Simulation summary

InGaZnO4 (amorphous, low density, 5.53 g/cm³), O atom (bonded to 1 In, 1 Ga and 2 Zn; 3.21 Å from the defect) at an O vacancy holding one H (charge +1; as H on metal; the missing O was bonded to 2 In and 1 Ga; nearest metals In at 2.0 Å, In at 2.2 Å, Ga at 2.9 Å, Ga at 3.1 Å and Zn at 3.2 Å) | r2SCAN meta-GGA (remark: not checked against measurements; a learned potential made the glass; without the cell's charged background, about 0.2 eV higher per unit of positive charge; with the core hole its sign may differ) | O 1s binding energy shift in the initial-state approximation, relative to the O mean in the pristine film: 0.53 eV | initial-state oxygen 1s core-electron binding energy minus that of the same atom without the defect: 0.04 eV